First-principles data

[DFT (PBEsol)] TaTiN₂ (No. 174), (0001) biaxial strain, ε = -0.75%: atomic volume = 10.6 Å³/atom
[DFT (PBE)] TaAl (No. 123): atomic volume = 16.8 Å³/atom
[PET-MAD-S 1.6 (machine-learned potential)] GaAlAs2 (P3m1): atomic volume = 22.9 Å³/atom
[MACE-MPA-0 (machine-learned potential)] Ca₃Zr₃In₂C₂ (No. 115): atomic volume = 21.5 Å³/atom
[CHGNet 0.3.0 (machine-learned potential)] ordered Sn₀.₅Ge₀.₅O₂ (No. 65), (001) biaxial strain, ε = +2%: atomic volume = 11.4 Å³/atom
[DFT (PBEsol)] Zr₂Mo₅CrN₈ (No. 10), (001) biaxial strain, ε = +1.2%: atomic volume = 10.3 Å³/atom
[DFT (r2SCAN)] ordered CdS₀.₅Te₀.₅ (No. 186), ordered P3m1 structure with 50% unlike-atom pairs: atomic volume = 30.1 Å³/atom
[DFT (PBE)] SrMg₂Bi₂ (No. 164): atomic volume = 32.7 Å³/atom